crystal & symmetry & case & method & ¹¹B Fermi contact term A_iso [MHz] & dipolar hyperfine coupling T of ¹¹B (A∥ = a_iso + 2T) [MHz] & CQ(¹¹B) [MHz] & Voronoi spin population of the atom [electrons] \\
\hline
hexagonal BN & - & (Si_B–C_N) defect complex, at the measured lattice, charge +1, spin 1/2, about Cs symmetry, nucleus: B with 3 N at 1.44 to 1.46 Å, 2.79 Å from the atom with the most spin & DD-PBE0 on HSE06 geometries & -1.61 & 0.58 & 3.78 & 0.008 \\
3C-SiC & F4̄3m & (B_Si–B_Si) defect complex, 3C polytype, charge -1, spin 1/2, about Cs symmetry, nucleus: B with 4 C at 1.67 to 1.79 Å, part of the defect, 1.67 Å from the atom with the most spin & DD-PBE0 on HSE06 geometries & -17.8 & 1.42 & -0.56 & -0.004 \\